First-principles data

Ga4Al3As7 [R3m, No. 160] | LDA | electron band mass: 0.05 m₀
Sc3GaO6 [R3, No. 146] | LDA | electron band mass: 1.75 m₀
orthorhombic magnesium germanium nitride, (001) in-plane biaxial strain of +3% | PBEsol | electron band mass: 0.23 m₀
MgSn5O6 [P4mm, No. 99] | PBE+D3 | electron band mass: 0.34 m₀
LiLa4AuO8 [Cmmm, No. 65], +4.5% strain applied along the [001] axis | r²SCAN+D3(BJ) | electron band mass: 1.23 m₀
In4Ga4SSe7 [P3m1, No. 156] | PBEsol+D3 | electron band mass: 0.11 m₀
CaIn2ZrO6 [R32, No. 155] | r2SCAN | electron band mass: 0.48 m₀
BaSrZrSnO6 [P4_2/mmc, No. 131] | PBEsol (remark: doubtful) | electron band mass: 0.40 m₀
GeSi3O8 [C2/m, No. 12], (001) in-plane biaxial strain of +0.5% | PBE | electron band mass: 0.42 m₀
Sr2ZrHfO6 [P4/mmm], on the lattice of Sr2ZrTiO6 | PBE | electron band mass: 0.49 m₀
Pb2HfTiO6 [P4/mmm, No. 123], pressure: 6 GPa | mBJ (remark: doubtful) | electron band mass: 0.95 m₀
InGa4P5 [I-4, No. 82], using the InGa4As5 cell parameters | r2SCAN | electron band mass: 0.07 m₀
Ruddlesden-Popper Sr2ZrO4 [I4/mmm], +2.4% biaxial strain in the (001) plane | RPBE (remark: doubtful) | electron band mass: 0.59 m₀
Ag5Cl3I2 [Immm, No. 71], +3% (001) biaxial strain, out-of-plane dimension fixed | GFN1-xTB (tight binding) | electron band mass: 0.61 m₀
In4Se3S [P3m1, No. 156] | LDA | electron band mass: 0.07 m₀
La2PbHfO6 [R-3], at 2 GPa | PBE | electron band mass: 1.87 m₀
Zr3Sn3N8 [R-3m, No. 166] | GLLB-SC | electron band mass: 0.32 m₀
TiSiO4 [I-4] | revPBE (remark: doubtful) | electron band mass: 4.03 m₀
zirconium(IV) chloride [P2/c, No. 13], sheared by +1.5% between the [010] and [001] axes | LDA | electron band mass: 2.15 m₀
Ti3N2O3 [Cm, No. 8], (010) in-plane biaxial strain of +0.5% | PBE | electron band mass: 0.88 m₀
Sr3Sn2O7 [I4/mmm, No. 139] | r2SCAN | electron band mass: 0.34 m₀
InGaAlP3 [Imm2, No. 44] | PBE | electron band mass: 0.13 m₀
Sn3S5Se [P3m1, No. 156] | LDA | electron band mass: 0.34 m₀
CdScS2Cl [P2/m, No. 10] | WC | electron band mass: 0.27 m₀